We ran PET-OMat-S (machine-learned potential) on Li2SrGa2 (I4/mmm) (biaxially strained by +2% in the (001) plane) and found that its cell volume per atom is 23 Å3/atom.

We ran PET-OMat-S (machine-learned potential) on MnRuPd2 (Pmmm) (remark: not the ground state) and found that its formation enthalpy is 0.1 eV per atom.